HSE06 run on Hf3ZrSb2As2 (P3m1), neutral Hf-on-Zr antisite, 32-atom cell, from the pure elements (remark: doubtful: it includes the strain energy of another functional's geometry) finished: formation energy = 0.5 eV
PBEsol run on Chevrel-phase NaMo6Se8, neutral V_Se defect (next to 4 Mo), 30-atom cell, from the pure elements finished: formation energy = 3.2 eV
SevenNet-l3i5+D3(BJ) (machine-learned potential) run on SrHOI (P63mc), neutral V_H defect, 32-atom cell, from the pure elements finished: formation energy = 2.1 eV
PBEsol run on In6GaSn2 (C2/m), neutral Ga_Sn defect, 27-atom cell, from the pure elements finished: formation energy = 0.2 eV
LDA run on NaAgV2O4F4 (P2/c), neutral Ag vacancy, 48-atom cell, from the pure elements (remark: doubtful: it includes the strain energy of another functional's geometry) finished: formation energy = 1.5 eV
PBEsol run on CsNa2P (Pmmn), neutral V_P defect, 32-atom cell, from the pure elements finished: formation energy = 2.3 eV
PET-OMAD-S (machine-learned potential) run on Nb4MoS10 (R3m), neutral V_Nb defect (site 4 of 4), 45-atom cell, from the pure elements (remark: doubtful: it includes the strain energy of another functional's geometry) finished: formation energy = 5.4 eV
PET-OMat-S (machine-learned potential) run on Fe5CoPt2 (I4/mmm), neutral V_Co defect, 32-atom cell, from the pure elements finished: formation energy = 1.5 eV
MACE-MPA-0 (machine-learned potential) run on Cd6SSe2Te3 (Pmm2), neutral S_i defect, 24-atom cell, from the pure elements finished: formation energy = 1.0 eV
r²SCAN run on ScCoNiGe2 (I-4m2), neutral Sc-on-Ge antisite, 25-atom cell, from the pure elements finished: formation energy = 2.0 eV
r²SCAN run on Zn8S3Se5 (R3m), neutral S vacancy (site 1 of 3), 48-atom cell, from the pure elements finished: formation energy = 4.1 eV
PBEsol run on NpB2 (P6/mmm), neutral V_B defect, 24-atom cell, B-rich finished: formation energy = 3.3 eV